DFT results

TiNb₂MoN₄ [No. 187]
functional: GGA-PBE
V/N: 10.4 Å³/atom

rhombohedral indium monoselenide, nanosheet, layer count 3
functional: optB88-vdW
directional harmonic mean hole mass ⟨1/mh*⟩⁻¹: 2.171 m0

Ga₃PAs₂ [No. 8], nitrogen-for-phosphorus substitution, 1 of 6 replaced
functional: GGA-PBE
a-axis lattice constant: 6.869 Å
unit cell dimension b: 11.90 Å
lattice constant c: 6.865 Å
average bond length at the dopant site (4 nearest neighbors): 2.087 Å
relative change in volume per atom: -2.842 %

SrPSe₃, nanosheet
functional: MS2
electron affinity (EA): 3.28 eV